With r2SCAN+rVV10, we obtain for the (001) surface of Ba2Sr2Nb3O10 (I4/mmm) a work function of 1.9 eV.
With r²SCAN, we obtain for RbLaCu2Sb2 (P-3m1) a mass per unit volume of 5.81 g/cm³, an E_hull (compound itself excluded from the hull) of 7 meV per atom, a cohesive energy of 3.62 eV/atom and a D(EF) of 0.16 per eV per atom.
With r²SCAN, we obtain for ThRu3C(111) surface (Pm-3m, No. 221) a surface formation energy of 2.1 J/m2.
With GGA-PBE, we obtain for ditungsten boride(211) surface (I4/mcm, No. 140) a surface formation energy of 3.1 J/m2.